First-principles data

Crystal; Space group; Functional; ΔHf [eV atom⁻¹]
orthorhombic BaCuO2 (barium cuprate); Cmcm; HSE06 hybrid DFT; -1.70
trigonal Zr2HfSe4S2; P3m1; r2SCAN+rVV10; -1.64